Relaxed structures from a DFT study of Na on Zn's site at the Te core of the 30° Shockley partial in ZnTe (F-43m)

They can include metastable forms and reference structures, such as a clean host or a free molecule. Learned potentials proposed many of the starting structures, and made any amorphous part.

The defect in the dipole's cell (NaTe288Zn287, charge +3), relaxed in r2SCAN:
576
Lattice="23.1802 -21.2111 1.0321 21.8721 21.2111 -1.1864 0 0 17.2967" pbc="T T T"
Te 11.881 10.124 -0.544
Zn 29.385 11.022 -0.542
Te 29.376 13.646 -0.513
Te 16.94 6.593 -0.375
Zn 26.933 7.503 -0.414
Te 19.408 10.123 -0.377
Te 26.902 10.136 -0.44
Zn 14.388 10.999 -0.44
Zn 21.902 11.003 -0.377
Te 14.41 13.665 -0.438
Te 21.898 13.652 -0.356
Zn 16.919 14.536 -0.365
Zn 24.388 14.535 -0.392
Zn 24.531 3.967 -0.261
Te 24.457 6.607 -0.348
Zn 19.435 7.471 -0.342
Te 24.398 17.181 -0.313
Zn 19.48 18.096 -0.268
Te 22.06 3.073 -0.234
Te 27.241 -0.46 -0.054
Zn 22.246 0.433 -0.078
Zn 29.673 0.498 -0.071
Zn 27.434 -3.112 0.151
Te 30.06 -7.503 0.302
Te 32.582 -3.916 0.282
Zn 12.511 -3.127 0.289
Zn 32.565 -6.609 0.385
Zn 10.031 -6.82 0.524
Te 10.087 -4.217 0.579
Te 40.151 -4.015 0.743
Zn 35.12 -3.137 0.651
Zn 5.009 -3.135 0.803
Te 42.799 -0.456 0.905
Te 35.366 -0.448 0.943
Te 4.934 -0.481 1.034
Zn 40.338 0.46 0.958
Zn 2.534 0.505 1.077
Te 40.55 3.102 1.176
Zn 5.538 3.947 1.336
Zn 35.696 4.098 1.327
Te 35.682 6.708 1.397
Zn 33.172 0.73 1.543
Te 10.721 2.98 1.646
Te 33.188 3.288 1.595
Zn 8.115 7.454 1.566
Zn 30.659 7.562 1.602
Te 30.654 10.181 1.606
Te 13.162 6.579 1.697
Te 28.198 6.636 1.744
Te 15.65 10.122 1.731
Zn 25.646 11.01 1.73
Zn 28.123 14.521 1.665
Zn 13.22 3.918 1.768
Zn 28.236 4.006 1.823
Te 20.708 6.602 1.827
Zn 15.665 7.463 1.773
Zn 23.195 7.485 1.812
Te 23.159 10.128 1.781
Zn 18.152 10.999 1.781
Te 25.634 13.65 1.753
Te 18.162 13.655 1.798
Zn 20.66 14.539 1.812
Te 18.3 3.076 1.89
Te 25.79 3.077 1.911
Zn 20.786 3.957 1.912
Te 20.695 17.192 1.889
Zn 23.188 18.095 1.863
Te 16.043 -0.461 2.089
Te 23.504 -0.458 2.104
Te 30.972 -0.444 2.117
Zn 11.21 0.379 2.07
Zn 18.506 0.438 2.074
Zn 25.971 0.44 2.087
Te 26.146 -18.094 2.309
Zn 21.181 -17.202 2.313
Te 21.171 -3.977 2.26
Te 28.735 -3.976 2.34
Zn 16.186 -3.095 2.293
Zn 23.661 -3.104 2.259
Te 8.718 -0.703 2.258
Te 21.254 -14.559 2.391
Zn 23.761 -13.679 2.383
Te 23.78 -11.03 2.4
Zn 26.289 -10.166 2.433
Zn 18.786 -10.137 2.424
Te 18.749 -7.496 2.392
Te 26.274 -7.509 2.384
Zn 21.244 -6.623 2.354
Zn 28.778 -6.643 2.444
Te 13.733 -4.038 2.434
Zn 31.242 -3.121 2.392
Te 28.767 -14.608 2.451
Zn 16.311 -13.642 2.471
Te 31.307 -11.083 2.546
Te 16.289 -11.011 2.499
Zn 13.764 -6.668 2.499
Zn 33.809 -10.189 2.632
Te 33.821 -7.509 2.571
Zn 11.295 -10.214 2.656
Te 11.293 -7.599 2.679
Zn 8.771 -3.35 2.685
Zn 36.339 -6.668 2.751
Te 36.389 -3.996 2.818
Te 6.247 -4.056 2.922
Zn 38.921 -3.125 2.912
Te 39.09 -0.462 3.111
Zn 6.342 0.426 3.101
Zn 36.66 0.508 3.133
Zn 43.988 0.469 3.107
Te 1.379 -0.46 3.223
Zn 39.355 4.021 3.354
Te 6.833 3.017 3.49
Te 36.852 3.129 3.465
Zn 34.436 7.568 3.586
Te 9.378 6.527 3.742
Zn 9.423 3.841 3.76
Zn 31.894 4.124 3.777
Te 31.932 6.728 3.752
Zn 11.883 7.448 3.839
Te 11.882 10.122 3.779
Zn 29.391 11.046 3.779
Te 29.387 13.673 3.806
Te 16.949 6.604 3.95
Zn 26.935 7.513 3.909
Te 19.415 10.131 3.946
Te 26.909 10.149 3.884
Zn 14.39 10.997 3.884
Zn 21.91 11.012 3.945
Te 14.411 13.663 3.887
Zn 24.404 14.55 3.926
Te 14.532 3.069 3.976
Te 29.498 3.119 3.991
Zn 17.026 3.955 4.035
Te 24.46 6.612 3.976
Zn 19.445 7.481 3.982
Te 21.911 13.662 3.965
Zn 16.921 14.535 3.962
Te 24.433 17.197 3.997
Te 22.058 3.076 4.088
Zn 24.53 3.972 4.062
Zn 19.485 18.092 4.067
Zn 14.785 0.434 4.224
Zn 22.236 0.436 4.247
Te 12.33 -0.485 4.311
Te 19.761 -0.451 4.255
Te 27.246 -0.459 4.268
Zn 29.677 0.5 4.252
Te 24.941 -3.982 4.437
Zn 19.911 -3.093 4.414
Te 22.397 -18.102 4.471
Zn 24.916 -17.203 4.474
Te 24.999 -14.559 4.549
Te 22.505 -7.503 4.521
Zn 25.005 -6.635 4.534
Te 17.429 -3.978 4.466
Zn 27.435 -3.11 4.474
Te 17.525 -14.554 4.62
Zn 20.025 -13.67 4.562
Zn 27.523 -13.708 4.604
Te 20.029 -11.026 4.582
Te 27.546 -11.048 4.603
Zn 22.53 -10.151 4.561
Te 30.059 -7.506 4.624
Zn 17.495 -6.62 4.557
Te 32.58 -3.918 4.606
Zn 12.447 -3.122 4.553
Zn 30.058 -10.179 4.689
Zn 15.041 -10.145 4.677
Te 15.009 -7.512 4.664
Zn 32.564 -6.612 4.708
Te 12.546 -11.022 4.817
Zn 10.025 -6.712 4.829
Te 10.012 -4.095 4.844
Zn 35.118 -3.139 4.976
Te 40.154 -4.017 5.072
Zn 5.049 -3.104 5.11
Te 5.118 -0.459 5.263
Te 35.364 -0.45 5.271
Te 42.793 -0.46 5.266
Zn 2.674 0.471 5.348
Zn 40.335 0.46 5.301
Te 40.552 3.102 5.504
Zn 5.562 3.929 5.646
Zn 35.697 4.1 5.656
Te 35.684 6.711 5.728
Zn 33.171 0.732 5.866
Te 33.189 3.29 5.921
Zn 8.124 7.448 5.879
Zn 30.663 7.584 5.926
Te 30.655 10.207 5.93
Te 10.742 3.038 5.997
Te 13.175 6.602 6.026
Zn 28.134 14.553 5.982
Zn 13.243 3.947 6.11
Zn 28.238 4.017 6.146
Te 28.203 6.649 6.067
Zn 15.68 7.478 6.1
Zn 23.201 7.494 6.136
Te 15.66 10.134 6.056
Te 23.167 10.138 6.105
Zn 18.163 11.01 6.105
Zn 25.654 11.026 6.053
Te 18.177 13.665 6.122
Te 25.647 13.668 6.075
Zn 20.678 14.55 6.136
Te 8.66 -0.61 6.234
Te 18.307 3.082 6.221
Te 25.794 3.084 6.233
Zn 20.794 3.963 6.238
Te 20.714 6.608 6.152
Te 20.733 17.203 6.212
Zn 23.235 18.106 6.183
Te 23.514 -0.457 6.418
Te 16.015 -0.448 6.421
Te 30.972 -0.441 6.443
Zn 11.024 0.424 6.427
Zn 18.491 0.442 6.397
Zn 25.978 0.446 6.407
Te 26.178 -18.108 6.618
Zn 21.184 -17.203 6.645
Te 21.177 -3.978 6.583
Zn 16.158 -3.088 6.613
Zn 23.666 -3.102 6.583
Te 21.255 -14.561 6.719
Zn 23.76 -13.678 6.714
Te 23.78 -11.029 6.726
Te 18.755 -7.498 6.716
Te 26.275 -7.506 6.707
Zn 21.249 -6.624 6.678
Te 13.68 -3.98 6.738
Te 28.735 -3.972 6.663
Zn 31.242 -3.119 6.715
Te 28.778 -14.617 6.762
Zn 16.314 -13.645 6.798
Te 16.295 -11.016 6.826
Zn 26.288 -10.163 6.753
Zn 18.791 -10.139 6.75
Zn 13.739 -6.619 6.819
Zn 28.778 -6.638 6.764
Te 31.31 -11.087 6.863
Te 33.822 -7.508 6.894
Zn 33.81 -10.187 6.954
Zn 11.279 -10.134 6.986
Te 11.253 -7.503 7.012
Zn 8.735 -3.091 6.984
Zn 36.34 -6.668 7.075
Te 36.39 -3.996 7.142
Te 6.269 -4.026 7.237
Zn 38.923 -3.127 7.238
Te 39.085 -0.464 7.444
Zn 6.582 0.44 7.417
Zn 44.078 0.46 7.425
Te 1.498 -0.449 7.526
Zn 36.656 0.508 7.46
Zn 39.359 4.02 7.681
Te 6.847 3.064 7.821
Te 36.856 3.128 7.789
Zn 34.431 7.592 7.904
Zn 9.414 3.888 8.101
Zn 31.894 4.133 8.1
Te 9.384 6.565 8.067
Te 31.932 6.738 8.073
Te 11.889 10.137 8.104
Zn 29.395 11.074 8.104
Te 29.383 13.706 8.136
Zn 11.892 7.466 8.17
Zn 26.941 7.527 8.233
Te 26.915 10.165 8.208
Zn 14.397 11.007 8.209
Te 14.418 13.672 8.211
Te 14.532 3.08 8.311
Te 29.498 3.124 8.314
Te 16.954 6.609 8.277
Te 24.467 6.621 8.3
Zn 19.451 7.487 8.307
Te 19.423 10.138 8.271
Zn 21.919 11.023 8.269
Te 21.928 13.674 8.291
Zn 16.929 14.542 8.284
Zn 24.423 14.567 8.251
Te 24.473 17.217 8.328
Te 22.067 3.082 8.413
Zn 17.031 3.958 8.367
Zn 24.538 3.98 8.386
Zn 19.503 18.096 8.384
Te 12.248 -0.456 8.609
Te 19.789 -0.452 8.552
Te 27.245 -0.456 8.593
Zn 14.727 0.442 8.559
Zn 22.258 0.441 8.56
Zn 29.675 0.504 8.577
Zn 19.907 -3.095 8.73
Te 22.423 -18.106 8.79
Zn 24.943 -17.215 8.787
Te 22.508 -7.501 8.847
Te 17.423 -3.978 8.774
Te 24.943 -3.981 8.762
Zn 27.437 -3.108 8.8
Te 17.529 -14.555 8.946
Te 25.009 -14.567 8.868
Zn 20.029 -13.669 8.89
Zn 27.528 -13.704 8.911
Te 20.034 -11.026 8.908
Te 27.548 -11.044 8.92
Zn 22.533 -10.15 8.887
Te 30.059 -7.497 8.943
Zn 17.494 -6.619 8.873
Zn 25.007 -6.634 8.859
Te 32.58 -3.915 8.929
Zn 12.41 -3.088 8.892
Zn 30.057 -10.168 9
Zn 15.039 -10.138 8.991
Te 15.005 -7.504 8.963
Zn 32.565 -6.607 9.03
Te 12.537 -10.992 9.13
Zn 9.986 -6.573 9.172
Te 9.926 -3.931 9.189
Zn 35.117 -3.138 9.299
Te 40.168 -4.011 9.393
Zn 5.101 -3.094 9.437
Te 42.83 -0.457 9.569
Te 5.3 -0.444 9.573
Te 35.357 -0.449 9.594
Zn 40.364 0.459 9.614
Zn 2.814 0.46 9.669
Te 40.566 3.102 9.826
Zn 5.558 3.975 9.963
Zn 35.696 4.101 9.973
Te 35.685 6.712 10.037
Zn 33.167 0.735 10.192
Te 33.188 3.293 10.242
Zn 8.115 7.5 10.188
Zn 30.664 7.589 10.249
Te 10.71 3.045 10.323
Te 30.654 10.213 10.25
Zn 28.14 14.57 10.32
Zn 13.22 3.937 10.443
Te 13.172 6.599 10.354
Te 28.204 6.652 10.39
Zn 15.676 7.478 10.425
Te 15.661 10.136 10.38
Te 23.171 10.145 10.43
Zn 18.163 11.012 10.428
Zn 25.659 11.035 10.38
Te 18.18 13.668 10.445
Te 25.654 13.679 10.407
Te 18.318 3.087 10.547
Zn 28.239 4.019 10.469
Te 20.719 6.614 10.476
Zn 23.206 7.5 10.46
Zn 20.681 14.554 10.457
Te 20.739 17.207 10.534
Zn 23.242 18.113 10.504
Te 25.795 3.085 10.557
Zn 20.803 3.969 10.562
Te 16.088 -0.452 10.68
Te 23.509 -0.454 10.746
Zn 18.546 0.448 10.69
Zn 25.975 0.446 10.734
Te 30.969 -0.442 10.766
Zn 11.019 0.419 10.772
Te 26.199 -18.106 10.94
Te 21.174 -3.974 10.904
Zn 16.15 -3.092 10.924
Zn 23.664 -3.1 10.905
Zn 21.2 -17.208 10.963
Te 21.263 -14.564 11.041
Zn 23.77 -13.683 11.034
Te 23.786 -11.032 11.049
Te 18.752 -7.494 11.035
Te 26.277 -7.508 11.032
Zn 21.246 -6.62 11
Te 13.68 -4.007 11.032
Te 28.736 -3.974 10.989
Zn 31.242 -3.119 11.04
Te 28.777 -14.58 11.079
Zn 16.314 -13.64 11.118
Te 16.294 -11.01 11.141
Zn 26.293 -10.166 11.077
Zn 18.79 -10.135 11.071
Zn 13.745 -6.635 11.127
Zn 28.78 -6.642 11.091
Te 31.308 -11.048 11.181
Te 33.826 -7.496 11.217
Zn 33.815 -10.172 11.278
Zn 11.27 -10.103 11.298
Te 11.238 -7.465 11.32
Zn 36.345 -6.661 11.398
Zn 8.759 -3.065 11.443
Te 36.394 -3.99 11.463
Te 6.288 -4.006 11.593
Zn 38.927 -3.123 11.555
Zn 44.111 0.457 11.729
Te 39.09 -0.46 11.752
Te 1.539 -0.443 11.823
Zn 6.498 0.502 11.781
Zn 36.66 0.51 11.775
Te 8.866 -0.525 11.928
Zn 39.361 4.021 11.999
Te 6.813 3.119 12.14
Te 36.857 3.13 12.107
Zn 34.433 7.578 12.213
Zn 9.395 3.97 12.421
Zn 31.893 4.129 12.422
Te 9.367 6.628 12.367
Te 31.931 6.734 12.393
Te 11.89 10.148 12.427
Zn 29.397 11.062 12.429
Zn 11.89 7.477 12.494
Te 26.914 10.158 12.533
Zn 14.398 11.012 12.532
Te 14.418 13.675 12.534
Te 29.392 13.693 12.463
Te 14.542 3.077 12.632
Te 29.497 3.121 12.637
Te 16.955 6.616 12.601
Te 24.464 6.617 12.624
Zn 19.451 7.488 12.63
Zn 26.94 7.52 12.556
Te 19.42 10.138 12.595
Zn 21.915 11.02 12.593
Te 21.918 13.671 12.616
Zn 16.928 14.543 12.606
Zn 24.411 14.563 12.579
Te 22.064 3.079 12.739
Zn 17.028 3.968 12.688
Zn 24.535 3.975 12.711
Te 24.45 17.214 12.66
Zn 19.496 18.097 12.7
Te 12.519 -0.495 12.799
Zn 14.905 0.445 12.843
Te 27.243 -0.458 12.917
Te 19.769 -0.447 12.891
Zn 22.245 0.437 12.891
Zn 29.674 0.502 12.901
Te 22.429 -18.107 13.114
Zn 24.948 -17.219 13.108
Te 17.419 -3.974 13.09
Te 24.941 -3.982 13.085
Zn 19.904 -3.091 13.05
Zn 27.436 -3.111 13.124
Te 25.015 -14.569 13.192
Zn 20.029 -13.669 13.207
Zn 27.533 -13.701 13.244
Te 20.032 -11.024 13.229
Te 27.55 -11.041 13.25
Zn 22.533 -10.15 13.207
Te 22.506 -7.501 13.168
Zn 17.491 -6.616 13.193
Zn 25.006 -6.636 13.182
Zn 12.464 -3.07 13.21
Te 17.529 -14.553 13.265
Zn 30.061 -10.172 13.338
Zn 15.041 -10.139 13.312
Te 15.004 -7.506 13.281
Te 30.061 -7.499 13.273
Te 32.582 -3.914 13.254
Te 12.543 -11.01 13.421
Zn 32.566 -6.606 13.357
Zn 10.011 -6.612 13.536
Te 9.978 -3.979 13.62
Zn 35.12 -3.136 13.622
Te 40.163 -4.01 13.713
Zn 5.073 -3.092 13.773
Te 42.82 -0.455 13.863
Te 35.363 -0.447 13.914
Zn 40.356 0.461 13.924
Te 5.231 -0.44 13.952
Zn 2.757 0.461 14.024
Te 40.56 3.104 14.147
Zn 5.536 3.97 14.3
Zn 35.696 4.1 14.294
Te 35.683 6.71 14.356
Zn 33.169 0.732 14.51
Zn 8.124 7.468 14.538
Te 10.66 3.098 14.563
Te 33.188 3.29 14.564
Zn 30.66 7.57 14.572
Te 30.654 10.191 14.573
Zn 28.109 14.497 14.64
Zn 13.162 3.922 14.739
Te 13.169 6.594 14.67
Te 28.199 6.641 14.714
Zn 15.666 7.475 14.749
Te 15.655 10.133 14.704
Zn 25.642 11.004 14.703
Te 25.621 13.642 14.731
Na 10.487 0.142 14.76
Zn 28.237 4.01 14.794
Te 20.709 6.603 14.801
Zn 23.196 7.483 14.785
Te 23.155 10.126 14.754
Zn 18.157 11.006 14.754
Te 18.169 13.662 14.77
Zn 20.668 14.547 14.782
Zn 23.206 18.106 14.832
Te 18.306 3.078 14.87
Te 25.791 3.079 14.882
Zn 20.791 3.958 14.888
Te 20.711 17.2 14.858
Zn 18.522 0.439 15.048
Te 16.058 -0.454 15.07
Te 23.505 -0.458 15.072
Te 30.971 -0.443 15.09
Zn 25.972 0.441 15.058
Te 21.169 -3.975 15.226
Zn 23.661 -3.104 15.229
Te 26.176 -18.107 15.277
Zn 21.194 -17.205 15.281
Zn 21.243 -6.621 15.323
Te 28.735 -3.974 15.314
Zn 16.17 -3.094 15.251
Te 21.26 -14.561 15.362
Te 28.775 -14.587 15.418
Zn 23.767 -13.68 15.352
Zn 16.313 -13.643 15.439
Te 23.783 -11.03 15.372
Zn 26.292 -10.166 15.405
Zn 18.787 -10.135 15.393
Te 18.749 -7.494 15.357
Te 26.275 -7.508 15.358
Zn 28.779 -6.642 15.417
Te 13.704 -4.008 15.371
Zn 31.243 -3.12 15.365
Te 31.31 -11.069 15.519
Te 16.292 -11.012 15.464
Te 33.824 -7.501 15.543
Zn 13.761 -6.637 15.457
Zn 11.29 -10.19 15.608
Zn 33.812 -10.179 15.606
Te 11.287 -7.57 15.624
Zn 36.342 -6.664 15.723
Te 36.391 -3.992 15.788
Te 6.206 -4.086 15.922
Zn 8.698 -3.294 15.894
Zn 38.923 -3.123 15.878
Zn 44.038 0.464 16.044
Te 39.091 -0.459 16.07
Te 1.446 -0.447 16.144
Zn 36.66 0.511 16.099
Zn 6.206 0.456 16.254
Zn 39.357 4.022 16.322
Te 36.853 3.132 16.432
Te 6.777 3.052 16.473
Zn 34.437 7.56 16.544
Te 8.489 -0.741 16.737
Zn 9.391 3.862 16.69
Zn 31.893 4.121 16.747
Te 9.363 6.548 16.727
Te 31.931 6.725 16.719
Zn 11.876 7.447 16.809
Te 14.505 3.041 16.933
Te 29.496 3.117 16.962
Zn 16.993 3.938 17.005
Te 12.329 -0.569 17.23
Te 19.773 -0.453 17.228
Zn 14.739 0.392 17.208
Te 22.407 -18.104 17.44
Zn 24.924 -17.206 17.434
Te 17.426 -3.98 17.424
Te 24.938 -3.983 17.41
Zn 19.909 -3.096 17.38
Te 25.005 -14.561 17.516
Zn 20.026 -13.668 17.53
Zn 22.529 -10.15 17.531
Te 22.502 -7.501 17.493
Zn 17.497 -6.62 17.524
Zn 25.003 -6.636 17.507
Te 17.525 -14.552 17.59
Zn 27.527 -13.706 17.576
Te 20.028 -11.023 17.553
Te 27.548 -11.046 17.577
Zn 15.041 -10.147 17.638
Te 15.011 -7.513 17.615
Zn 30.059 -10.176 17.664
Te 12.548 -11.032 17.76
